Computed values

Q: What does rVV10 give for a sheet of SnGeF4 (P21) (2 layers) (remark: doubtful)?
A: The hole mass (harmonic mean over directions) is 4.808 m_e.

Q: What does WC give for an atomically thin sheet of Mo4S6TeSe?
A: The hole mass (harmonic mean over directions) is 2.803 m_e.

Q: What does LDA give for rhombohedral perovskite BiAlO3?
A: The hole mass (harmonic mean over directions) is 1.935 m_e.

Q: What does PBE give for Cd2MnS3 (Imm2)?
A: The hole mass (harmonic mean over directions) is 0.274 m_e and the largest spin moment on one atom is 4.649 μB.

Task: estimate the BLYP result for Na2Mg2SbP (Cm).
Answer: hole mass (harmonic mean over directions) 0.385 m_e

Task: estimate the GLLB-SC result for a sheet of HfS3 (P21/m) (1 layer).
Answer: hole mass (harmonic mean over directions) 0.524 m_e

Task: estimate the PBE result for ScIn2N3 (Cmc21) (remark: doubtful).
Answer: hole mass (harmonic mean over directions) 3.807 m_e

Q: What does r²SCAN give for Mg2Zn2SiGeO8 (Cm) (remark: doubtful)?
A: The hole mass (harmonic mean over directions) is 1.584 m_e.

Task: estimate the LDA result for MgZnSnO4 (Imma) (remark: doubtful).
Answer: hole mass (harmonic mean over directions) 2.148 m_e

Q: What does vdW-DF-cx give for Ba3Mg2ZnB3O9F3 (R3)?
A: The hole mass (harmonic mean over directions) is 2.277 m_e.

Task: estimate the r²SCAN result for NaBiO2 (I41/amd).
Answer: hole mass (harmonic mean over directions) 0.241 m_e

Task: estimate the WC result for MgZnGeSiO6 (R3).
Answer: hole mass (harmonic mean over directions) 2.871 m_e

Task: estimate the GLLB-SC result for WMoS3Se (Cm).
Answer: hole mass (harmonic mean over directions) 0.811 m_e

Q: What does PBEsol give for SnSi2C3 (Cmc21)?
A: The hole mass (harmonic mean over directions) is 0.629 m_e, the shear modulus (Hill average) is 144.3 GPa, the Young's modulus (Hill average) is 346.1 GPa, the highest zone-centre vibration of the computed cell is 823.7 cm⁻¹ and the energy of mixing from SiC and SnC in the P63mc structure is 16.79 meV/atom.

Task: estimate the r²SCAN result for In2Ga3As2N3 (C2) (remark: doubtful).
Answer: hole mass (harmonic mean over directions) 0.085 m_e

Q: What does PBE+D3(BJ) give for a sheet of monoclinic GaTe (C2/m) (1 layer)?
A: The hole mass (harmonic mean over directions) is 0.334 m_e.

Task: estimate the PBE+D4 result for Ga4AlAs5 (I-4).
Answer: hole mass (harmonic mean over directions) 0.101 m_e

Task: estimate the r²SCAN result for TlInS2 (I222).
Answer: hole mass (harmonic mean over directions) 0.554 m_e

Q: What does WC give for GeSn3Si2N8 (Pm) (remark: doubtful)?
A: The hole mass (harmonic mean over directions) is 1.546 m_e.

Task: estimate the GLLB-SC result for ordered Mg0.5Hg0.5Se (P-4m2).
Answer: hole mass (harmonic mean over directions) 0.303 m_e

Task: estimate the PBEsol result for YGaO3 (R-3c).
Answer: hole mass (harmonic mean over directions) 1.253 m_e and highest zone-centre vibration of the computed cell 705.3 cm⁻¹

Q: What does r²SCAN give for CuAg3O2 (R-3m)?
A: The hole mass (harmonic mean over directions) is 0.506 m_e, the highest zone-centre vibration of the computed cell is 650.9 cm⁻¹ and the energy of mixing from Cu2O and Ag2O in the Pn-3m structure is -25.54 meV/atom.

Task: estimate the PBEsol result for In2Al2As2PSb (Amm2) (remark: doubtful: the gap is so narrow that the bands may be inverted).
Answer: hole mass (harmonic mean over directions) 0.088 m_e

Q: What does r²SCAN give for NaLi3PbO4 (P-1) (remark: doubtful)?
A: The hole mass (harmonic mean over directions) is 2.165 m_e.